According to MACE-MPA-0 (machine-learned potential), Zr<sub>3</sub>VCN<sub>3</sub> in P4/mmm, No. 123 (remark: not the ground state) has an energy of formation of -1.35 eV/atom.

According to DFT-PBEsol, Li<sub>3</sub>ReO<sub>4</sub> (lithium rhenium oxide) in Imm2, No. 44 has an energy of formation of -1.68 eV/atom.

At the SevenNet-0 (machine-learned potential) level, PbHg3Te4 in I-42m shows an energy of formation of -0.22 eV/atom.

At the DFT-PBEsol level, CoPtNi<sub>6</sub>Si<sub>8</sub> (cobalt platinum nickel silicide) in Pm, No. 6 shows an energy of formation of -0.62 eV/atom.

According to PET-MAD-S 1.6 (machine-learned potential), Pt<sub>2</sub>Ge<sub>3</sub>Se<sub>5</sub> in R-3m, No. 166 has an energy of formation of -0.08 eV/atom.

At the DFT-r2SCAN level, VWTiHf<sub>2</sub>N<sub>5</sub> in Imm2, No. 44 (remark: doubtful: it includes the strain energy of another functional's geometry) shows an energy of formation of -1.40 eV/atom.

At the DFT (LDA) level, ZrWSnS<sub>6</sub> (zirconium tungsten tin sulfide) in P3m1, No. 156 (remark: doubtful: it includes the strain energy of another functional's geometry) shows an energy of formation of -0.90 eV/atom.

According to PET-MAD-S 1.6 (machine-learned potential), BeZn<sub>3</sub>Se<sub>2</sub>Te<sub>2</sub> in Pmm2, No. 25 has an energy of formation of -0.69 eV/atom.